When MgY₂GeO₆(112̄0) surface (R3̄, rhombohedral) (thickness t = 5.4 Å) is calculated with r²SCAN, the ionization energy is 6.5 eV. When ordered Mg₀.₅Hg₀.₅Te(1 1 0) surface (I4̄2d, tetragonal) (thickness t = 9.1 Å) is calculated with PBEsol, the ionization energy is 5.4 eV.